DFT results

At the r²SCAN+rVV10 level, a gain peak (mostly the umbrella of CH3 bonded to C) in the infrared difference spectrum (after less before, reacting groups only, field normal to the surface, 20 cm-1 line width) of the step O-MoCl4* + BEt3 → O-MoEtCl3* + BEt2Cl (earlier: MoCl5 binds at O-H and loses Cl as HCl) on α-cristobalite SiO2(101) with 4.9 single silanols per nm² (1.6 nm² cell) (remark: such values missed their lab check in r2SCAN+rVV10; the product may have lower forms) shows a vibrational frequency in the harmonic approximation of 1368 cm-1.